First-principles data

When the (11-20) surface of La2FeCoO6 [R-3] (8.2 Å film) is calculated with AM05, the WF is 4.67 eV.

When the (10-10) surface of RuAl6Si2 [P-62m] (11.7 Å film) is calculated with r2SCAN+SOC, the WF is 3.77 eV.